First-principles data

| compound | system | theory | remark | E(+1/0) − E_V, with E_V of amorphous ZrO2 [eV] |
|---|---|---|---|---|
| a-ZrO2/a-Al2O3 interface with a nearby oxygen vacancy | 0.6 Å into the a-ZrO2 from interface 1 | HISS | one site in one model; the same calculation in HSE06 missed its lab check | 4.66 |